DFT results

Within HSE06, CaTlInPbBr₆ (space group R3) is found to have a hole mass (harmonic mean over directions) of 4.927 m_e and an energy of mixing from CaIn2PbBr6 and CaTl2PbBr6 in the R3 structure of -0.132 meV/atom.
Within r2SCAN, a neutral Pt vacancy in PtAl4Si (space group R-3m) (24-atom cell, from the pure elements) is found to have a formation energy of 4.42 eV.
a Sn₅GeSe₆(010) slab (space group C2/m) (18.7 Å thick film) was studied in HSE06, where its theoretical band gap equals 0.16 eV.
Within r2SCAN, a Pt-for-Cu substitution in B2 PdCu (space group Pm-3m) (12.5% Pt-doped) is found to have a lattice constant a of 3.002 Å, a mean distance from the doped site to its 8 nearest neighbours of 2.649 Å and a change in volume per atom of 2.237 %.